Calculated properties

When O vacancy with added H near the amorphous HfO2/amorphous SiO2 interface (0.3 Å into the a-HfO2 from interface 1) is calculated with HSE06 (remark: one site in one model; a lower structure may be missing; not checked against measurements), the H binding energy relative to interstitial H 4.0 Å into a-SiO2, positive if bound, E_F at midgap of a-HfO2 is 1.11 eV.